Computed values

[r2SCAN+rVV10] La5SbTe5 (C2/m, monoclinic): calculated band gap = 0.00 eV
[r2SCAN+U shifted to the HSE06 gap] lithium cobalt oxide (Li3CoO3) (P-1, triclinic): onset of direct absorption at 1 per μm = 3.47 eV, calculated onset above band gap = 0.13 eV, onset of direct absorption at 10 per μm = 3.98 eV, direct absorption at 589 nm = 0.00 per μm, efficiency of an ideal solar cell 0.5 μm thick by direct absorption = 1.3 %
[r2SCAN shifted to the HSE06 gap + spin-orbit coupling] NaBiF4 (P4/mmm): refractive index at long wavelengths = 1.68, electronic permittivity = 2.84, refractive index at 589 nm = 1.71, birefringence at long wavelengths = 0.030, birefringence at 589 nm = 0.033, Abbe number = 34
[r²SCAN] calcium copper zinc phosphide (Ca2Cu3ZnP4) (P-4m2, tetragonal): plasma frequency = 4.60 eV, rms Fermi velocity = 10.2 ×10⁵ m/s, resistivity times mean free path = 25.6 ×10⁻¹⁶ Ω m², lowest plasma frequency = 0.85 eV, highest plasma frequency = 5.60 eV, resistivity times mean free path along best axis = 17.5 ×10⁻¹⁶ Ω m²
[r²SCAN] AgGaAl2 intermetallic (C2/c, monoclinic): interband ε2 (3 eV) = 12, interband ε2 (5 eV) = 2.6
[r2SCAN+rVV10] Tb5C2Br9 (P21/c): formation energy = -1.84 eV/atom
[r²SCAN] beryllium plutonium fluoride (BePuF5) (C2/c, monoclinic): calculated band gap = 1.16 eV
[r2SCAN+rVV10] Nb3SeI4Cl3 (P3m1, trigonal): formation energy = -1.12 eV/atom